Calculated properties

crystal & space group & case & functional & remark & ΔE$_{ads}$ of H$_{2}$O [eV] \\
\hline
BaZnO2 & P3121 & (01-12) surface & r2SCAN meta-GGA & with the H2O split & -2.11 \\